According to DFT (r2SCAN), tetragonal TiW in I4/mmm, no. 139 has an energy of the lowest plasmon mode of 15.05 eV. At the DFT (r2SCAN) level, cubic Zr₂Co₂₁B₆ in Fm3̄m, no. 225 shows an energy of the lowest plasmon mode of 20.72 eV. At the DFT (r2SCAN) level, orthorhombic WRu₆Al₅ in Cmmm, no. 65 shows an energy of the lowest plasmon mode of 23.62 eV and a width of the hyperbolic frequency range of 0.00 eV. At the DFT (r2SCAN) level, orthorhombic Ru₂AuAl₃ in Cmmm, no. 65 shows an energy of the lowest plasmon mode of 19.00 eV and a width of the hyperbolic frequency range of 0.00 eV. At the DFT (r2SCAN) level, FeNiAl2 in P4/mmm shows an energy of the lowest plasmon mode of 18.51 eV. At the DFT (r2SCAN) level, tetragonal BaMgPt₂Zn in I4̄m2, no. 119 shows an energy of the lowest plasmon mode of 6.16 eV. According to r2SCAN+rVV10, trigonal PdSeS in P3m1, no. 156 has an energy of the lowest plasmon mode of 4.06 eV and a transparency bandwidth above the plasmon resonance of 0.00 eV. According to DFT (r2SCAN), hexagonal CeZn₅ in P6/mmm, no. 191 has an energy of the lowest plasmon mode of 11.65 eV. According to DFT (r2SCAN), RuBe2 in P63/mmc has an energy of the lowest plasmon mode of 21.39 eV and a width of the hyperbolic frequency range of 0.00 eV. At the DFT (r2SCAN) level, hexagonal LaMgPt in P6̄2m, no. 189 shows an energy of the lowest plasmon mode of 10.91 eV. According to r2SCAN+rVV10, orthorhombic Yb₂Se₃ (ytterbium(III) selenide) in Fddd, no. 70 has an energy of the lowest plasmon mode of 16.06 eV and a width of the hyperbolic frequency range of 0.00 eV. At the DFT (r2SCAN) level, orthorhombic Rh₅Si₃ in Pbam, no. 55 shows an energy of the lowest plasmon mode of 20.28 eV and a width of the hyperbolic frequency range of 0.00 eV.